tetragonal Be4CdTe5 (beryllium cadmium telluride) (I-4m2, No. 119) / HISS / bulk modulus 58 GPa
Zr3MoRu2 (P4/mmm) / DFT-PBEsol / bulk modulus 187 GPa